- Ga4P2AsSb [R3m]: PET-OMat-S (machine-learned potential) C44 32.49 GPa, Poisson's ratio from the Hill-averaged bulk and shear moduli 0.244, Vickers hardness (empirical model) 5.476 GPa, v$_{L}$ (polycrystal) 4.774 km s⁻¹, speed of sound (shear waves, polycrystal) 2.779 km s⁻¹, Θ$_{D}$ (elastic) 319.3 K
- LaAlO3 [I4/mcm], +3% uniaxial strain along [001]: GGA-PBE E$_{strained}$ − E$_{unstrained}$ 7.142 meV atom⁻¹, uniaxial stress σ (positive in tension) 6.767 GPa
- Co5Pt2SiGe3 [P-6m2], at 6 GPa: GGA-PBE theoretical energy band gap 0.00 eV
- GaYN$_{2}$ [P-4m2, #115]: GGA-PBE bulk modulus B 125 GPa
- YCu [Pm-3m], at 1 GPa: SCAN theoretical energy band gap 0.00 eV [measured: YCu (B2 (CsCl type), Pm-3m) at ambient pressure: band gap 0 eV (a metal, no gap)]
- MnRh$_{2}$In$_{5}$ [P-1, #2]: GGA-PBE largest local spin magnetic moment μ$_{spin}$ 3.460 μB
- CaGeMoO6 [P312]: GGA-PBE (remark: without LO-TO splitting) ω$_{max}$(Γ) 732 cm-1
- Tl$_{3}$NbSe$_{4}$ [I-43m, #217]: GGA-PBE lattice parameter along the a axis 8.042 Å, density 6.525 g/cm³, average distance from each atom to its closest neighbor 2.743 Å, shortest Nb nearest-neighbour distance 2.419 Å, maximum first-shell bond length around niobium 2.419 Å
- sulvanite Cu$_{3}$TaTe$_{4}$: rSCAN theoretical minimum direct energy gap 1.775 eV
- ordered AgTa$_{0.5}$Nb$_{0.5}$O$_{3}$ [R3, #146]: GGA-PBE (remark: doubtful: it includes the strain energy of another functional's geometry) formation enthalpy -1.90 eV/atom
- BiSbSe$_{2}$Te [R3m, #160]: LDA lowest ω$_{opt}$(Γ) (< 0 if imaginary) 52.35 cm-1
- Mo2S3Se, sheet, +1% biaxial strain in its plane: vdW-DF-cx E$_{strained}$ − E$_{unstrained}$ 2.675 meV atom⁻¹, average in-plane stress (tensile positive) 1.595 N/m